amorphous In-Ga-Zn-O (In:Ga:Zn = 2:1:3), O atom (bonded to 2 In and 2 Zn at 1.90 to 2.21 Å), undefected host, quenched structure no. 6 | HSE06 on r2SCAN geometries (remark: such values missed their lab check; a learned potential made the glass) | nuclear quadrupole coupling constant C_Q of ¹⁷O 3.50 MHz
amorphous In-Ga-Zn-O (In:Ga:Zn = 5:1:6), In atom (bonded to 5 O; 3.94 Å from the defect) at an O vacancy holding two H (charge +2; as one H on metal and a hydroxyl; the missing O was bonded to 4 Zn; nearest metals Zn at 1.9 Å, Zn at 1.9 Å, Zn at 2.0 Å, Zn at 2.0 Å and Ga at 3.6 Å) | r2SCAN (remark: such values missed their lab check, which had only other elements; a learned potential made the glass) | ¹¹⁵In nuclear quadrupole coupling constant (C_Q) -210 MHz | EFG asymmetry parameter η 0.67
Au at the Σ19 (116)[1-10] symmetric tilt grain boundary in bcc Mo, Mo substitutional site, 3.1 Å off the boundary plane, 1 solute/0.61 nm² | r2SCAN (remark: this method missed its lab check) | E_seg relative to a substitutional site in bulk Mo (negative if bound) -1.00 eV
ferroelectric Pca2_1 ZrO2(111) film sandwiched between Ru(0001) electrodes under short-circuit conditions, 6 cation planes thick, hcp Ru strained to fit the film, abrupt single-domain model, polarization counted from cubic fluorite, with 1/2 O removed and 1/2 N added for each outermost cation at its top interface, at the top electrode | RPBE on r2SCAN+rVV10 geometries (remark: the same calculation in r2SCAN+rVV10 missed its lab check; includes any change in the interface's bonding) | Δφ_Bn on switching P from pointing toward the electrode to pointing away from it 0.07 eV
a-Si2N2O with NH2, OH and NH surface densities of 1.7, 3.4 and 3.4 nm⁻², band of the O-H stretch of OH bonded to Si (one mode per cell), 1.2 nm² surface cell | r2SCAN+rVV10 (remark: not checked against measurements; one small patch, and a learned potential made the glass) | infrared intensity per cell for polarization perpendicular to the surface 3.6 km/mol
w-GaN:Lu with Lu at 33.3% of cation sites, (0001) film, biaxial strain ε = -2%, one Ga32Lu16N48 quasirandom cell, lowest-lying unconstrained +P to −P path found, 48 f.u. | LDA (remark: not checked against measurements) | energy barrier to polarisation reversal, ΔE_b 78.7 meV per formula unit
a shorted capacitor of wurtzite Al0.67Sc0.33N (0001) between Pt(111) electrodes, 8 cation planes thick, ordered alloy with zigzag chains of the rarer cation, fcc Pt strained to fit the film, single domain, with 1/3 O added for each outermost cation at its top interface | RPBE on r2SCAN+rVV10 geometries (remark: not checked against measurements; an interface reacted; such voltages were far off in lab checks, mostly with the wrong sign) | built-in potential at zero displacement field (top minus bottom electron barrier) -0.65 V
Nb1 Si2 (space group P6_222), C40 structure, (0001)[-12-10] shear, all other stress components relaxed | r2SCAN | deformation energy (21% strain in shear) 259.2 meV/atom | deformation energy (21.4% strain in shear) 268.4 meV/atom | deformation energy (21.9% strain in shear) 277.4 meV/atom | deformation energy (22.3% strain in shear) 286.4 meV/atom | deformation energy (22.8% strain in shear) 294.3 meV/atom | deformation energy (24.5% strain in shear) 300.0 meV/atom
pristine Ta(110), ordered monolayer of the alkyne C10H18 (R-C≡CH → RCC* + ½ H2, R = octyl), 3.72 molecules/nm², 2 per cell | rev-vdW-DF2 (remark: this kind of calculation missed its lab check; such changes were mostly too negative) | work function change upon coating -1.01 eV
amorphous indium zinc oxide with an atomic In:Zn ratio of 1:2, O atom (neighbours Zn at 1.84 Å (which has 3 O), Zn at 1.89 Å (4 O), In at 2.02 Å (5 O); 3.56 Å from the defect) at an O vacancy (charge 0; the missing O was bonded to 1 In and 3 Zn; nearest metals Zn at 1.7 Å, In at 2.4 Å, Zn at 2.4 Å, Zn at 2.7 Å and Zn at 3.0 Å), 1 eV smearing, energy calibration from the experimental ZnO peak position | r2SCAN with half a core hole (remark: such values missed their lab check; a learned potential made the glass) | onset energy of the oxygen K-edge NEXAFS spectrum at the 0.25 Mb level 531.34 eV | O K-edge XAS centroid (528–548 eV) 538.80 eV | energy of the 1st of 2 peaks in the oxygen K-edge X-ray absorption spectrum 532.7 eV | photon energy of O K-edge absorption peak 2 of 2 537.3 eV
β-Si3N4(0001) slab capped with 6.0 OH/nm² and 6.0 NH/nm², etch step (*N)SiF3 + HF(g) + HF(g) → *NH + HF(g) + SiF4(g) (HF breaking the last Si-N back bond, with a second HF as the proton's relay; once the site has reacted with 2 HF), cell area 1.50 nm² | RPBE//r2SCAN+rVV10 (remark: not checked against measurements; the adsorbed state has already changed a bond; the surface is metastable, as it has a lower form) | ΔE_ads of the co-adsorbed reactant pair (negative if favorable) -0.42 eV
Pca21-phase HfO2 doped with 12.5% Y and 6.25% Ti (cation-site basis) and containing 3.12% compensating O vacancies (O-site basis), zero external stress, single Hf26Y4Ti2O62 SQS cell, concerted ferroelectric switching by O migration across the cation layers via Pbcm | r2SCAN+rVV10 (remark: not checked against measurements; the polar phase is strongly distorted) | energy barrier to polarisation reversal, ΔE_b 157.0 meV per formula unit | end-point energy difference of the switching path (final minus initial) at fixed dopant arrangement 37.8 meV per formula unit | ferroelectric polarization P_s along c, half of the total reversal 2P_s 70.7 μC/cm²
Zn- and Mo-codoped o-ZrO2 (Pca2₁), Zn at 6.25% and Mo at 6.25% of the cation sublattice, mechanically free, single Zr28Zn2Mo2O64 SQS, monodomain, long axis as 1, polarization as 3, sign of P taken from the fluorite reference | r2SCAN+rVV10 | clamped-ion term e33^(0) 0.65 C/m2 | internal-strain term of e33 -2.60 C/m2 | clamped-ion C33 422 GPa
SiHMe3 adsorbed on bare Pd(111), coverage 0.95 per nm², intact | r2SCAN+rVV10 (remark: at best metastable, as a reacted form is lower in r2SCAN+rVV10) | surface deformation energy 0.00 eV | E_def(adsorbate) 0.02 eV | interaction energy of the strained adsorbate and surface in the distortion/interaction analysis -0.74 eV | nonlocal correlation contribution to the adsorption energy (dispersion) -0.41 eV
P1 Ta1 (space group I4_1md), free-standing wire, 2.05 nm across and running along [100],, modeled as a periodic Ta35P35 cell of 70 atoms | r2SCAN (remark: not checked against measurements; partly reconstructed from the ideal cut; magnetic here, unlike the bulk, perhaps spuriously) | formation energy per atom relative to the parent bulk crystal at 0 K 0.492 eV per atom | (E − E_bulk)/A at 0 K (A the nominal surface area) 2.57 J/m²
hydroxylated α-Al2O3(1-102), with 4.1 terminal OH and 4.1 bridging OH per nm², after replacing 8.2 OH per nm² by F, 1.22 nm² cell | r2SCAN+rVV10 (remark: a rebuilt layer, which a real surface needn't reach; the starting surface has a lower form) | average Bader charge on added F atoms coordinated to 2 Al -0.90 e | mean F-Al bond distance for added F coordinated to 2 Al 1.822 angstrom
alpha-quartz SiO2, aluminum–hafnium complex (Al_Si–Hf_Si), charge 0, C1 symmetry, local vibrational mode: the only one, mostly of atoms other than the defect's Al, in a phonon gap | r2SCAN | squared amplitude of the normalised mass-weighted eigenvector on one O atom at a distance of 1.75 Å from the defect Al 0.63 | kinetic energy fraction of the mode localized on a Si atom near the defect 0.20 | fraction of the mode's kinetic energy localized on the defect's Al atom 0.06
wurtzite AlN (space group P63mc), B on Al's site next to Sc on Al's site, charge -1, spin 1/2, about C1 symmetry, nucleus: Sc with 5 N at 2.08 to 2.86 Å, part of the defect and with the most spin | PBEsol on HSE06 geometries (remark: transition-metal guests' couplings missed their lab check; the orbital term is left out, and may be large) | isotropic ⁴⁵Sc hyperfine coupling constant A_iso 35.6 MHz | anisotropic hyperfine constant b of ⁴⁵Sc (A∥ = a + 2b) 16.6 MHz
Me3SiCl on pristine NiO(100), molecularly adsorbed at 0.73 per nm² | r2SCAN+rVV10 (remark: not checked against measurements; no Hubbard U) | adsorption energy (negative if bound) -0.79 eV
the reaction Ru(CH2CHCH2)2(cod)* → Ru(CH2CHCH2)2* + cod* on Ru(0001) precovered with 7.5 O per nm², 1.59 nm² cell, cod: 1,5-cyclooctadiene | harmonic transition-state theory on r2SCAN+rVV10//rev-vdW-DF2 (remark: the same calculation in rev-vdW-DF2 missed its lab check on clean surfaces' barriers; may be too fast, as any rise to the separated fragments isn't counted) | log₁₀ of the forward rate constant k_f (s⁻¹) at 200 °C -3.9 | log₁₀ of the forward rate constant k_f (s⁻¹) at 300 °C -0.9 | log₁₀ of the forward rate constant k_f (s⁻¹) at 400 °C 1.2 | log10 of the reactive sticking coefficient at 300 °C, neglecting site blocking by the layer -2.0
h-BN, oxygen–oxygen complex (O_N–O_N), charge state -1, C1 symmetry, experimental lattice parameters | PBEsol | mean O–B distance over 2 neighbors of the defect O with the shorter nearest-B distance 1.382 angstrom | average O–B bond length (2 bonds) for the defect O atom farther from its nearest B 1.417 angstrom
the gas-phase dissociation MoCl5(py) → MoCl5 + pyridine, py: pyridine | r2SCAN-D4//ωB97X-D3(BJ) (remark: not checked against measurements) | bond cleavage energy at 0 K 1.11 eV
an extra Ir atom in amorphous silicon oxycarbide with 9% C and no H, charge 0, mean over cells | r2SCAN (remark: the glass is a bond-switching model) | Ir Bader charge, transition-state configuration of migration -0.25 e | total magnetization at the diffusion saddle point 1 μB | nearest-neighbor distance of Ir at the transition state of migration 1.97 angstrom | deformation energy of the glass at the diffusion transition state 3.66 eV
reaction Co(iPr-amd)2(g) + 4 SiH3Cl(g) → CoSi2(s) + 2 CH3CH(CH3)NCCH2(g) + 2 SiCl2(g) + 2 CH3CN(g) + C2H4(g) + 9 H2(g), iPr-amd: N,N'-diisopropylacetamidinate | ωB97M-V with measured sublimation enthalpies and rev-vdW-DF2's formation energy of the solid (remark: this method missed its lab check) | ΔH_298K for the reaction 7.02 eV